First-principles data

- monoclinic-phase HfO2 (-111), bare prior to replacing O with 2 F (10.7 per square nanometre), recoil ejection of HfF5 from the surface, kick along the outward normal to the group HfF5 as a whole with ligands that it shared with its neighbours, which has 2 Hf-F and 3 F-Hf bonds to the surface and whose Hf lies 1.89 Å below the highest atom, 1.31 nm² cell at 0 K, one trajectory after a recoil of 8.789 eV, the departing fragment being the kicked atoms with any ligands that hung on them, less any that have broken away: r2SCAN molecular dynamics (remark: may be off, as the trajectory didn't conserve energy well) kinetic energy of the departing fragment along the normal (at 23.04 fs) 6.77 eV, kinetic energy of the departing fragment along the normal (at 47.04 fs) 4.44 eV, kinetic energy of the departing fragment along the normal (at 80.04 fs) 2.61 eV, kinetic energy of the departing fragment along the normal (at 121.62 fs) 1.36 eV, kinetic energy of the departing fragment along the normal (at 177.3 fs) 1.07 eV, kinetic energy of the departing fragment along the normal (at 242.74 fs) 0.72 eV